Calculated properties

| formula | symmetry | system | experimental value | theory | remark | result |
|---|---|---|---|---|---|---|
| delafossite LaCuO2 | R-3m | (11-20) face, LaCuO2-terminated, with LaCuO2 beneath, from the bulk band edges | - | r²SCAN | - | E_vac − E_VBM 3.93 eV |
| Hg1 Mg1 Se2 | P-4m2 | Li_Hg defect, in the growth that favours it most | - | r²SCAN+rVV10 with HSE06 band edges | - | energy of defect formation with the Fermi level at the gap centre 0.37 eV |
| Ba9Nb10O30 | P-1 | (010) surface, ending in O over NbO2 and, on the other side, ending in NbO2 over BaO, NbO2, BaO, NbO2, BaO, NbO2, BaO, NbO2, BaO, NbO2, BaO, NbO2 and BaO | - | r²SCAN | - | mean surface energy γ 1.35 J/m2; average isotropic surface stress (positive = tensile) -0.5 N/m |
| BaCuSi2P3 | P21/m | C on P's site, site 2e at 0.91 0.25 0.37, in the growth that favours it most | - | r²SCAN with HSE06 band edges | - | formation energy in the 0 charge state with the Fermi level at the valence band maximum 2.92 eV; formation energy in the -1 charge state with the Fermi level at the valence band maximum 2.95 eV |
| Sb2SeS2 | R-3m | (0001) surface, ending in S over Sb, from the bulk band edges | - | r²SCAN+rVV10 | - | E_vac − E_VBM 5.77 eV |
| m-gallium telluride | - | (2 0 -1) face, Te-terminated, with Te and Te beneath, from the bulk band edges | GaTe (C2/m): ionisation energy 4.95 eV | HSE06 | - | E_vac − E_VBM 5.11 eV |
| La2 S5 Sn1 | Pbam | F_S defect, site 2d at 0 0.5 0.5, in the growth that favours it most | - | r²SCAN with HSE06 band edges | - | formation energy in the +1 charge state with the Fermi level at the valence band maximum -0.12 eV; formation energy in the 0 charge state with the Fermi level at the valence band maximum 0.47 eV |
| ScGe (scandium monogermanide) | Cmcm | La in dilute solid solution | - | r²SCAN | it replaces Sc | ΔH_soln (at solute saturation) 1.11 eV; misfit volume ΔV 17.7 Å³ per solute atom |
| V2CAs | P63/mmc | (0001) surface, ending in half a plane of As over V | - | r²SCAN | - | scalar surface stress ½ Tr f (positive if tensile) 4.9 N/m |
| La1 Mg2 Ni1 | Cmcm | (0 1 0) face, La-terminated, with 2 Mg beneath | - | r²SCAN | - | Δz of surface La (positive away from the slab center) -0.03 Å |
| scheelite zirconium germanate | - | V_Zr defect, in the growth that favours it most | - | r²SCAN with HSE06 band edges | further charges may be stable | formation energy in the +3 charge state with the Fermi level at the valence band maximum 4.74 eV; formation energy in the +2 charge state with the Fermi level at the valence band maximum 5.80 eV; formation energy in the +1 charge state with the Fermi level at the valence band maximum 6.82 eV; formation energy in the 0 charge state with the Fermi level at the valence band maximum 8.14 eV; formation energy in the -1 charge state with the Fermi level at the valence band maximum 10.43 eV; formation energy in the -2 charge state with the Fermi level at the valence band maximum 12.04 eV |
| Ca3 Ga2 Pt2 | Pbcm | V_Pt⁰ defect, Pt-rich | - | r²SCAN | - | energy of formation 2.67 eV |
| α-quartz SiO2 | P3221 | C on O's site next to Hf on Si's site | - | HSE06 | C_O–Hf_Si(+4) can rearrange into a lower defect; C_O–Hf_Si(+4) has rearranged away from the named sites; C_O–Hf_Si(+4) may not be converged; the host may rearrange around C_O–Hf_Si(+4) | total magnetic moment in charge state +4 0 Bohr magnetons |
| Cl2 Cu2 O6 Se2 Sr1 | P2_1 | (0 0 1) face, Cu-terminated, with SeO2Cl beneath | - | r²SCAN | - | E_surf 0.30 J/m2 |
| B3 Fe5 | I4/mcm | (0 0 1) face, B-terminated, with 2 Fe beneath | - | r²SCAN | - | work function Φ 5.28 eV |
| LiInSe2 (lithium indium diselenide) | Pna2_1 | Se_In defect, in the growth that favours it most | - | r²SCAN+rVV10 with HSE06 band edges | - | formation energy in the +2 charge state with the Fermi level at the valence band maximum 0.77 eV; formation energy in the +1 charge state with the Fermi level at the valence band maximum 0.56 eV; formation energy in the 0 charge state with the Fermi level at the valence band maximum 1.61 eV; formation energy in the -1 charge state with the Fermi level at the valence band maximum 3.05 eV; formation energy in the -2 charge state with the Fermi level at the valence band maximum 5.72 eV; formation energy in the -3 charge state with the Fermi level at the valence band maximum 8.16 eV |
| Au3 Bi4 La3 | I-43d | O_Bi defect | - | r²SCAN+rVV10 with HSE06 band edges | - | (+/−) CTL above the VBM 0.40 eV; (+/−) CTL below the CBM 0.38 eV; (−/2−) CTL above the VBM 0.59 eV; (−/2−) CTL below the CBM 0.18 eV; (2−/3−) CTL above the VBM 0.71 eV; (2−/3−) CTL below the CBM 0.06 eV |
| C20H4F10O6 | P2_1/c | - | - | r²SCAN+rVV10 | - | nearest-neighbour C–H distance 1.09 Å; nearest-neighbour C–O distance 1.20 Å; minimum C–C interatomic distance 1.21 Å; nearest-neighbour C–F distance 1.33 Å |
| TiCu3 | Pmmn | (010) surface, ending in half a plane of Cu over TiCu | - | r²SCAN | - | E_surf 2.08 J/m2 |
| Hg1 Se2 Zn1 | Pna2_1 | V_Hg defect | - | HSE06 | further charges may be stable | (2+/0) CTL above the VBM 0.33 eV; (2+/0) CTL below the CBM 0.74 eV; (0/2−) CTL above the VBM 0.49 eV; (0/2−) CTL below the CBM 0.58 eV |
| Al0.867Mn0.133Sb | F-43m | substitutionally disordered alloy | - | r²SCAN+rVV10 | - | average sphere-integrated spin moment magnitude per Mn atom 4.10 Bohr magnetons |
| In1 Pd2 Sc2 | P4/mbm | (2 0 1) face, Pd-terminated, with Sc beneath | - | r²SCAN | - | E_surf 1.25 J/m2 |
| ZrNBr (zirconium nitride bromide) | Pmmn | - | - | r²SCAN+rVV10 | - | exfoliation energy (E_exf) 14.3 meV/Å²; E_exfoliation 35 meV/atom; single-layer ionisation potential 6.71 eV; monolayer electron affinity 4.48 eV; monolayer thickness between outermost atomic centers 5.95 Å |
| AlTaO4 | Pbcn | neutral Al vacancy, Al-rich | - | r²SCAN | - | energy of formation 12.16 eV |